According to ωB97M-V/SMD//B3LYP-D4 with no outer waters, the aqueous conversion of [Zr(C4H5NO4)(OH)2(H2O)2] (distorted pentagonal bipyramidal, singlet, ligand bound by 1 amine N and 2 carboxyl O) to [Zr(C4H5NO4)(OH)2(H2O)] (octahedral, singlet, ligand bound by 1 amine N and 2 carboxyl O) (balanced by liquid water; ligand, in any protonation state: L-aspartate) (remark: not checked against measurements) has a ΔG°(25 °C) of -1.4 kJ mol⁻¹. At the DD-PBE0 on HSE06 geometries level, Pd on Al's site in α-Al2O3 (R-3c) (charge -2, spin 1/2, about C1 symmetry) shows a total spin population on the Al atoms of 0.00 electrons, a total spin population on the O atoms of 0.19 electrons and a total spin population on the Pd atoms of 0.81 electrons. At the r2SCAN+rVV10 level, InCl3 adsorbate on a bare m-ZrO2(-111) slab (coverage 0.75 per nm², intact) shows a Bader charge on the adsorbate (net, positive for electron loss) of -0.11 e and a vacuum-level change caused by the adsorbate of 0.66 eV. According to r2SCAN with HSE06 band edges, a Rh_Pb center in tetragonal lead titanate (remark: less sure for a partly filled d or f shell; a charge may not be stable; the host's gap is unsure) has a (2+/+) thermodynamic transition level above the valence band edge of 0.20 eV, a (2+/+) thermodynamic transition level below the conduction band edge of 2.86 eV, a (+/0) thermodynamic transition level above the valence band edge of 1.03 eV, a (+/0) thermodynamic transition level below the conduction band edge of 2.02 eV, a (0/−) thermodynamic transition level above the valence band edge of 1.22 eV and a (0/−) thermodynamic transition level below the conduction band edge of 1.84 eV. At the r2SCAN with semicore states level, a Zn atom (bonded to 4 O at 1.93 to 2.02 Å) (the higher in coupling of 2 such) in a-InGaZnO (In:Ga:Zn = 1:3:6) (defect-free, quenched sample 7) (remark: such values missed their lab check; a learned potential made the glass) shows a ⁶⁷Zn C_Q of 16.6 MHz. According to r2SCAN with semicore states, an O atom (bonded to 4 In at 2.11 to 2.35 Å) in a-In-Zn-O (cation ratio In:Zn = 5:1) (defect-free, quenched sample 3) (remark: such values missed their lab check; a learned potential made the glass) has a ¹⁷O quadrupolar coupling constant C_Q of 2.76 MHz. At the GGA-PBEsol level, the band of the Ga-F stretch of F bonded to Ga and W (mixed with the Zn-O stretch of OH bonded to two Zn; one mode per cell) at the reacting site after the step O-H* + WF6 → O-WF5* + HF on amorphous InGaZnO4 surface with 6.9 OH groups per nm² (1.2 nm² cell) (remark: not checked against measurements; one small patch, and a learned potential made the glass; the product may have lower forms; less sure, as it couples to atoms that were held) shows an IR intensity per cell with the field normal to the surface of 4.1 km/mol. According to LDA on rescaled PBEsol geometries, the [010] step on the (100) surface of cobalt (Co) (Fm-3m, cubic) (unreconstructed, one layer high, from the vicinal (301) surface with terraces 5.2 Å wide) (remark: the same calculation in r2SCAN+rVV10 missed its lab check) has a step formation energy E_step per unit cell along the step of 414 meV and a step energy per unit length of 120.7 meV/Å. At the LDA level, a single quintuple layer of Al2Se2Te in the α-In2Se3 type with Se-Al-Te-Al-Se atomic sheets from the bottom (in a form that is polar, but stacked as AbBaC, on its own relaxed lattice) (remark: not checked against measurements; the gap closes away from the polar form, so it's sensitive to the k-mesh) shows a total-energy difference E − E(polar) of -11.76 meV per 5-atom cell. At the HISS level, a regular Si-Si bond near the interface of SiO2 on relaxed Si0.5Ge0.5(001) (0.7 Å into the Si0.5Ge0.5 from interface 2, total charge 0, reaction: Si-Si + H2 → Si-H + H-Si) (remark: one path at one site in one model; not checked against measurements) shows a forward activation energy of 2.26 eV, a reverse activation energy of 1.34 eV and a reaction energy (negative = exothermic) of 0.93 eV. According to ωB97M-V/C-PCM//B3LYP-D4, the aqueous cleavage of the Si-H bond of SiH-H on an edge of a ten-atom cage cut from silicon and capped with H, as on a (100) face (a cluster model of silicon) by acid hydrolysis with H3O⁺ (3 further explicit waters, etchant at 1 mol/L, direct path with no adduct) (remark: this method missed its lab check; the change with temperature is unreliable; probably too high, as the hydronium must stay beside the bond) has a log10 k (Eyring, per bond, k in s⁻¹, 80 °C, 1 M etchant) of -9.5 and a log10 k (Eyring, per bond, k in s⁻¹, 160 °C, 1 M etchant) of -7.1. According to HSE, Mg_Hf-Ta_Hf in m-hafnium oxide (charge -2, spin 1/2, about C1 symmetry, nucleus: O with 1 Hf at 1.97 Å, 1 Ta at 1.99 Å and 1 Mg at 2.15 Å, 1.99 Å from the atom with the most spin) has a ¹⁷O isotropic hyperfine coupling constant of 5.21 MHz, a ¹⁷O anisotropic hfi parameter (A∥ − a)/2 of -3.79 MHz, a ¹⁷O quadrupolar coupling constant CQ of -1.82 MHz, an EFG asymmetry (Vxx − Vyy)/Vzz of 0.86, a ∫(ρ↑ − ρ↓) dV over the atom's Voronoi cell of 0.040 electrons and a s-projected spin magnetization within the atom's PAW sphere of -0.001 electrons. According to r2SCAN+rVV10 on rescaled r2SCAN geometries, I at a vacancy trap site in molybdenum (Mo) (Im-3m, cubic) (vacancies in equilibrium, under 1 bar of I2, if no compound forms) (remark: not checked against measurements) has a log10 of the iodine solubility (atoms per host atom) at 100 °C of -49.9, a log10 of the iodine solubility (atoms per host atom) at 400 °C of -29.8 and a log10 of the iodine solubility (atoms per host atom) at 800 °C of -20.5. At the r2SCAN on r2SCAN+rVV10 geometries level, the reaction Al-O + CH3OH → Al-OCH3 + H-O of one molecule with one Al-O bond in amorphous LaAlO3 (at one 1.72 Å bond picked for a low transition state, with the attacked Al bonded to 4 O, and the leaving O to 1 Al and 2 La at angles of 103° and 143° to the bond) (remark: barely checked against measurements; a learned potential made the glass; other bonds change too; probably about 0.2 eV too low, to judge by coupled cluster on molecules; the search is unsure in glasses with a metal; includes the molecule's move from another atom, where it may react more easily; the attacked bond doesn't fully break; a higher saddle may lie on the way) shows an E_act with respect to the molecule's most favorable state next to the bond of 0.54 eV. According to binary-encounter-Bethe (BEB) theory on G0W0 levels//ωB97X-D3(BJ), gaseous BH2(NH2) (name: aminoborane) (remark: not checked against measurements) has a total electron-impact ionization cross section at 100 eV of 5.21 Å², a total electron-impact ionization cross section at 200 eV of 4.12 Å², a total electron-impact ionization cross section at 500 eV of 2.41 Å² and a total electron-impact ionization cross section at 1000 eV of 1.46 Å². At the optB88-vdW//rev-vdW-DF2 level, Si2H6* on NbSi2(10-12) (Si-terminated) with 16.3 F per nm² pre-adsorbed (1.53 nm² cell) (remark: the same calculation in rev-vdW-DF2 missed its lab check on clean surfaces; the surface itself rearranges; it may split as it lands; an adsorbed state may be short-lived; the layer has a lower arrangement that the search missed; may include a further rebuilding of the surface; it binds differently on the clean surface) shows an adsorption energy difference from the bare surface (positive if weaker) of 0.37 eV. According to HSE06-D3(BJ)//r2SCAN+rVV10, the reaction N-H* + Sn(tBu)(NMe2)3 → N-Sn(tBu)(NMe2)2* + HNMe2 (first ligand exchange) on β-phase Si3N4(0001) at coverages of 6.0 NH2 nm⁻² and 6.0 NH nm⁻² (1.50 nm² cell) (remark: not checked against measurements) has an energy of adsorption of the unreacted species (exothermic taken as negative) of -1.04 eV, a ΔE_rxn (separated reactants → separated products) of -0.85 eV and a reaction energy from isolated reactants to adsorbed products (before desorption) of 0.00 eV. According to HSE06 on r2SCAN geometries, a Ga atom (bonded to 4 O; 3.60 Å from the defect) at an O vacancy holding two H (charge +2; as one H on metal and a hydroxyl; the missing O was bonded to 3 Ga; nearest metals Ga at 1.9 Å, Ga at 2.0 Å, Ga at 2.1 Å, Zn at 3.0 Å and Ga at 3.1 Å) in a-Ga-Zn-O (cation ratio Ga:Zn = 5:1) (remark: such values missed their lab check; a learned potential made the glass) has a ⁷¹Ga C_Q of 15.2 MHz. According to r2SCAN+rVV10, a ferroelectric Pca2_1 HfO2(001) film sandwiched between W(110) electrodes under short-circuit conditions (8 cation planes thick, bcc W strained to fit the film, abrupt single-domain model, polarization counted from cubic fluorite, with 1/2 O removed and 1/2 N added for each outermost cation at its top interface, polarized away from the top interface) (remark: the same calculation in HSE06 missed its lab check) has an electron Schottky barrier height with polarization pointing away from the interface of 1.80 eV, an electron barrier Φe at the interface with positive bound polarization charge of 2.36 eV, a hole SBH at the interface on the tail side of the polarization vector of 3.20 eV and a p-type Schottky barrier with polarisation pointing towards the interface of 2.64 eV. According to RPBE//rev-vdW-DF2, the reaction RhCl(PF3)2* → Rh(PF3)2* + Cl* on Rh(211) precovered with 7.9 CH3 per nm² (1.78 nm² cell) (remark: the barrier may be too high, as the path starts above the reactants' lowest state; the saddle has no imaginary mode on a rigid slab; the layer rearranges into a higher form than its reference, and a lower one may exist; the search may have missed a lower arrangement of the layer; the clean surface's value is doubtful) has a difference in gas-referenced transition-state energy between the covered and clean surfaces (covered − clean) of 5.37 eV. At the r²SCAN level, substitutional antimony on an zirconium site in a-Cu50Zr50 (mean over sites) (remark: a learned potential made the glass) shows a Bader charge of Sb of -0.80 e, an atomic volume of Sb from Bader analysis of 25.7 Å³, a magnetic moment per Sb atom of 0 Bohr magnetons and a nearest-neighbour distance from Sb of 2.71 Å. According to LDA, a bilayer of α-In2Se3-type In2S3 (fourfold side up) on α-In2Se3-type In2S3 (fourfold side down) sliding from AbBcA BaCcB to AbBcA CbAaC stacking (at -2% biaxial strain, sites lettered from the bottom, anions in capitals) (remark: not checked against measurements; a layer's own planes slip at some shifts, so it may keep its form only by symmetry; a change to the β form may be easier than sliding) has a potential energy barrier for sliding one layer over the other of 19.10 meV per unit cell and an energy barrier per unit area for interlayer sliding of 1.570 meV/Å^2. At the RPBE//rev-vdW-DF2 level, the elementary step CH3NCH* → CH2NCH* + H* on the Al/Cu-terminated η2-CuAl(001) surface, with cell axes ordered b < c < a (remark: not checked against measurements) shows a ΔEr (each adsorbed species calculated separately) of 0.58 eV. According to LC-ωPBE-D3(BJ)/SMD//B3LYP-D4, the Si-O bond-breaking step in the aqueous etch of Si(CH3)(OH)2-OSi(OH)3 (low-k organosilicate glass cluster model) by two HF (3 further explicit waters, etchant at 1 mol/L, its parts already together, associative path) (remark: this method missed its lab check) has a ΔG(separated reactants → reactant complex) at 25 °C of 18.5 kJ mol⁻¹, a Gibbs free energy of the first transition state (Si-F bond formation) relative to the separated reactants at 25 °C of 70.1 kJ mol⁻¹, a free energy ΔG of the reaction intermediate referenced to infinitely separated reactants (adduct, 25 °C) of 61.3 kJ mol⁻¹ and a Gibbs energy ΔG of the post-reactive complex relative to the reactants at infinite separation (25 °C) of 14.0 kJ mol⁻¹. According to ωB97X-D3(BJ), the gas-phase formation of TiH2Br2 and AlH2Br from TiHBr3 and AlH3 via ligand exchange has a r(Ti–H) for the bond formed in the first product of 1.67 Å, a Ti–H Mayer bond order in the first product (new bond) of 0.97, a Hirshfeld atomic charge of titanium in product 1 of 0.41 e, a r(Al–Br) for the bond formed in the second product of 2.25 Å, a Mayer bond order (MBO) of the newly formed Al–Br bond in the second product of 1.18 and a Hirshfeld (stockholder) charge on the second product's Al atom of 0.49 e. At the GGA-PBEsol level, a germanium adatom on tungsten (110) (remark: not checked against measurements) shows an Eb of the adatom relative to the free atom (negative = bound) of -5.489 eV. According to HSE06 on r2SCAN+rVV10 geometries, polar orthorhombic (Pca21) Hf0.5Zr0.5O2 with Y on 12.5% of the cation sites and Mo on 6.25% of the cation sites (stress-free, one quasi-random Hf13Zr13Y4Mo2O64 cell, lowest unconstrained path found for polarization reversal in 32 formula units) (remark: not checked against measurements; the saddle is unconfirmed) has a polarization reversal barrier of 10.1 meV per formula unit. At the r²SCAN level, a Zn atom (bonded to 4 O; 2.39 Å from the defect) (the higher in coupling of 2 such) at interstitial H (charge -1; as a hydroxyl; nearest metals Zn at 2.4 Å, Zn at 2.4 Å, Zn at 2.4 Å, Zn at 2.7 Å and Ga at 2.9 Å) in amorphous Ga-Zn oxide (Ga:Zn = 1:2) (remark: such values missed their lab check; a learned potential made the glass; it may ionize in a larger cell; metals trap two of the electrons, and in HSE06 such forms are almost never as stable as charge +1; includes a lasting rearrangement of the glass) shows a ⁶⁷Zn C_Q of 37.6 MHz and an electric-field-gradient (EFG) asymmetry η of 0.38. At the HISS level, Si on Ga's site next to a vacancy of Ga in wurtzite GaN (P63mc) (net spin 2 μB at charge 0 and 1 μB at charge -1) (remark: the spin is unsure; this method missed its lab check) shows a (0/−) thermodynamic transition level above the valence band edge of 1.93 eV and a (0/−) thermodynamic transition level below the conduction band edge of 2.13 eV. At the DD-PBE0 on HSE06 geometries level, S_O-H_i in α-quartz silica (P3221, trigonal) (charge 0, spin 1/2, about C1 symmetry, nucleus: S with 2 Si at 2.08 to 2.09 Å and 1 H at 2.21 Å, part of the defect, 2.21 Å from the atom with the most spin) (remark: this charge is never the stable one; the sign means little, as η is near 1) shows a ³³S nuclear quadrupole coupling constant of -17.2 MHz. At the PBE0-D3(BJ)/SMD//B3LYP-D4 level, the oxidation of the Si-Si linkage in Si(SiH3)F2-SiH3 (a molecular model of silicon) in aqueous media with H2O2 as the oxidant (6 further explicit waters, etchant at 1 mol/L, multistep oxidation) (remark: this method missed its lab check) shows an effective activation Gibbs energy at 25 °C (maximum rise above the lowest preceding minimum, reactants included) of 49.7 kJ mol⁻¹ and a log10 k (Eyring, per bond, k in s⁻¹, 25 °C, 1 M etchant) of 4.1. According to HSE, Zn on Si's site near the interface of amorphous SiO2 on amorphous InGaZnO4 (1.0 Å into the amorphous SiO2 from interface 1, at a site bonded to 4 O) (remark: one site in one model; includes a wider rearrangement of the stack; involves a charge at which the stack's own anions bond to each other; not converged with the cell's size; this method missed its lab check; includes rebonding) has a mass-weighted structural difference between the equilibrium geometries in charge states +1 and -2 of 21.3 amu^½ Å.